Within r2SCAN, the cerium thorium oxide Ce₂ThO₆ in Immm is found to have a me*[100] of 6.9 m_0, an electron effective mass along the b axis of 9.6 m_0 and an effective electron mass in the c direction of 18 m_0.
RbVCl6 in C2/m was studied in r2SCAN+rVV10, where its electron effective mass me* at 4° from a equals 2.0 m_0, its electron effective mass along the b axis equals 2.6 m_0 and its conduction-band effective mass at 4° from the normal to the (001) plane equals 6.3 m_0.